First-principles data

rev-vdW-DF2 run on hydroxylated m-HfO2(-111) surface (OH coverage: 2.3 nm⁻² terminal, 2.3 nm⁻² bridging), band of the O-H stretch of weakly hydrogen-bonded OH bonded to two Hf (one mode per cell) at the reacting site after the step O-H* + HfI4 → O-HfI3* + HI, A_cell = 1.3 nm² (remark: the product may have lower forms) finished: average length of the bonds undergoing the stretching vibration = 0.984 angstrom
ωB97M-V//ωB97X-D3(BJ) run on gas-phase dissociative ionization e⁻ + GeMeBr3 → GeBr3⁺ + CH3 + 2 e⁻ (remark: not checked against measurements) finished: thermodynamic threshold (T = 0 K) = 11.30 eV